DFT results

At the rMS-RPBEl level, SrPt2Al9 (space group P6/mmm) shows a density of states within about 0.4 eV of the Fermi level of 0.373 states/eV per atom.
According to DSH, ZnSiN₂ (space group R3m) (P = 2.5 GPa) has a computed smallest direct gap of 2.362 eV.